Simulation summary

DFT-PBE run on RbAu in Pm-3m (remark: without LO-TO splitting) finished: highest Γ-point phonon frequency = 60 cm^-1
DFT-PBEsol run on monoclinic Li5SbO5 in C2/m, under uniaxial strain of +1.5% in the [001] direction (remark: without LO-TO splitting) finished: highest Γ-point phonon frequency = 690 cm^-1
DFT-PBEsol run on tetragonal LiBe2PbGe in P4/nmm (remark: doubtful) finished: N(E) within ~0.2 eV of E_F = 0.188 states/eV per atom
HSE06@PBE run on trigonal GaAlN2 in P3m1, -3% (0001) biaxial strain, out-of-plane dimension fixed finished: calculated bandgap = 4.17 eV
revTPSS run on AlSb (aluminum antimonide) finished: formation energy per atom = -0.09 eV/atom; vs lab value: formation enthalpy -50.4 kJ/mol (298 K)
revPBE run on orthorhombic SrYIr4C4 in F222 finished: N(E) within ~0.2 eV of E_F = 0.501 states/eV per atom
PET-OMat-S+D3(BJ) (machine-learned potential) run on CaTe2 in Pa-3 finished: cell volume per atom = 34.7 A^3/atom
MACE-MPA-0 (machine-learned potential) run on hexagonal MoN (molybdenum mononitride) in P6_3/mmc, +2% (0001) biaxial strain, out-of-plane dimension fixed (remark: without LO-TO splitting) finished: highest Γ-point phonon frequency = 586 cm^-1